{"formula": "monoclinic ordered Ba0.5Sr0.5S6", "sg": "#5", "xc": "GGA-PBEsol", "remark": "doubtful", "mean clamped-ion dielectric constant": 7.161, "isotropically averaged refractive index n(λ → ∞)": 2.676}
{"formula": "triclinic Ca1 Mg3 N6 Nb2", "sg": "#1", "xc": "GGA-PBEsol", "mean clamped-ion dielectric constant": 6.763, "isotropically averaged refractive index n(λ → ∞)": 2.601}
{"formula": "orthorhombic Br3 Cs2 Cu1 Fr2", "sg": "#65", "xc": "GGA-PBEsol", "mean clamped-ion dielectric constant": 3.185, "isotropically averaged refractive index n(λ → ∞)": 1.785}
{"formula": "orthorhombic O2 Se1 Sr4 Te1", "sg": "#38", "xc": "GGA-PBEsol", "mean clamped-ion dielectric constant": 5.012, "isotropically averaged refractive index n(λ → ∞)": 2.239}